DFT results

We ran HSE06 (relaxed in HSE06) on an O vacancy holding one H in amorphous In-Ga-Zn oxide (In:Ga:Zn = 5:1:6) (mean over sites, Fermi level at the conduction band minimum, against ½O2 and ½H2) (remark: a learned potential made the glass; not checked against measurements; some of its traps are shallow in r2SCAN, and may ionise in a larger cell) and found that its defect formation energy, q = -1 is 4.59 eV.
We ran rev-vdW-DF2 on Ru(CH2CHCH) on Ru(0001) (remark: this method missed its lab check) and found that its energy of formation from Ru(s), CH4(g) and H2(g) is 3.40 eV.
When a substitutional nitrogen impurity (N_O) in low-density (5.24 g cm⁻³) amorphous InGaZnO4 (at an O site originally bonded to Zn at 2.02 Å, Zn at 2.04 Å, In at 2.22 Å, In at 2.23 Å, Fermi level at the conduction band minimum, against ½N2 and ½O2) is calculated with HISS (remark: a learned potential made the glass; not checked against measurements, and a related check on crystals missed; one site in one model), the defect formation energy, q = -1 is 3.41 eV.
We ran r2SCAN+rVV10//rev-vdW-DF2 on CHCHCCHCO on Cu(111) (remark: the same calculation in rev-vdW-DF2 missed its lab check) and found that its E_form (ref. CH4(g), H2O(g), H2(g)) is 8.33 eV.
When V_O defect in amorphous In-Ga-Zn oxide, In/Ga/Zn = 4/2/3 (mean over sites, Fermi level at the conduction band minimum, against ½O2) is calculated with r2SCAN meta-GGA (remark: a learned potential made the glass; not checked against measurements; some of its traps are shallow in r2SCAN, and may ionise in a larger cell), the defect formation energy, q = 0 is 3.64 eV.
We ran RPBE//rev-vdW-DF2 on SiBrN(CH3)2 adspecies on the Si termination of TaSi2(10-12) (remark: the same calculation in rev-vdW-DF2 missed its lab check) and found that its formation energy relative to CH4(g), NH3(g), SiH4(g), HBr(g) and H2(g) is 0.97 eV.
We ran optB88-vdW//rev-vdW-DF2 on Rh(PF3)2 adsorbed on Rh(111) (remark: the same calculation in rev-vdW-DF2 missed its lab check) and found that its formation energy relative to Rh(s), HF(g), PH3(g) and H2(g) is -5.13 eV.
When CCHCO on Ir(111) is calculated with RPBE//rev-vdW-DF2 (remark: the same calculation in rev-vdW-DF2 missed its lab check), the E_form (ref. CH4(g), H2O(g), H2(g)) is 4.65 eV.
When MoO(OH)F2 on Mo(110) is calculated with optB88-vdW//rev-vdW-DF2 (remark: the same calculation in rev-vdW-DF2 missed its lab check), the formation energy relative to Mo(s), HF(g), H2O(g) and H2(g) is -4.57 eV.
When Ti(N(CH3)2)2Cp adsorbed on Si-terminated C54-TiSi2(111) is calculated with RPBE//rev-vdW-DF2 (remark: the same calculation in rev-vdW-DF2 missed its lab check), the formation energy relative to Ti(s), CH4(g), NH3(g) and H2(g) is 9.93 eV.
We ran r2SCAN+rVV10//rev-vdW-DF2 on SiHF adspecies on the Si termination of Mo5Si3(110) (remark: the same calculation in rev-vdW-DF2 missed its lab check) and found that its E_form (ref. HF(g), SiH4(g), H2(g)) is -2.06 eV.
When Ta(NH2)F3 adsorbed on N-terminated ε-TaN(10-11) is calculated with RPBE//rev-vdW-DF2 (remark: the same calculation in rev-vdW-DF2 missed its lab check), the formation energy relative to Ta(s), HF(g), NH3(g) and H2(g) is -5.86 eV.
When SiHCH3 on Ni(111) is calculated with r2SCAN+rVV10//rev-vdW-DF2 (remark: the same calculation in rev-vdW-DF2 missed its lab check), the E_form (ref. CH4(g), SiH4(g), H2(g)) is -1.39 eV.
We ran HSE06 (relaxed in HSE06) on oxygen interstitial defect in amorphous In-Ga-Zn oxide of metal composition In:Ga:Zn = 2:1:1 (at a site where it rests at charge 0 as a peroxide ion, with O bonded to In at 2.25 Å, In at 2.27 Å, In at 2.28 Å, and O bonded to In at 2.15 Å, In at 2.59 Å, Fermi level at the conduction band minimum, against ½O2) (remark: a learned potential made the glass; not checked against measurements, and a related check on crystals missed; one site in one model; a lower form of another sort isn't counted) and found that its defect formation energy, q = -1 is 0.09 eV.
When N on O's site in amorphous Ga2O3 (at an O site originally bonded to Ga at 1.83 Å, Ga at 1.90 Å, Ga at 1.93 Å, Fermi level at the conduction band minimum, against ½N2 and ½O2) is calculated with DD-PBE0 (remark: a learned potential made the glass; not checked against measurements, and a related check on crystals missed; a single hole may be bound too weakly; one site in one model), the defect formation energy, q = 0 is 4.58 eV.
When adsorbed CH3C(CH)O on Ni/Si-terminated NiSi(111) is calculated with rev-vdW-DF2 (remark: this method missed its lab check), the E_form (ref. CH4(g), H2O(g), H2(g)) is 1.61 eV.